r2SCAN+U+rVV10 predicts that Cl₆CrRbSr in P-31c has a local magnetic moment on Cr of 2.75 μ_B.
r2SCAN shifted to the HSE06 gap gives AlBiGeO₅ in Pbam a lowest photon energy with direct absorption coefficient α_dir ≥ 1 μm⁻¹ of 4.34 eV, a calculated absorption onset energy minus bandgap of 1.04 eV, a lowest photon energy with direct absorption coefficient α_dir ≥ 10 μm⁻¹ of 4.80 eV, a direct absorption coefficient at 589 nm of 0.00 per μm and a maximum theoretical PV efficiency for a 0.5-micrometer-thick absorber (direct absorption only) of 0.0 %.